DFT results

| Formula | Case | Functional | Remark | Formation energy of the Si vacancy [eV] | Formation energy of the Si self-interstitial [eV] |
|---|---|---|---|---|---|
| Si self-diffusion along the Σ3 (111)[1-10] symmetric tilt grain boundary in diamond-cubic Si | charge 0 | PBEsol | not checked against measurements | 3.48 | 2.89 |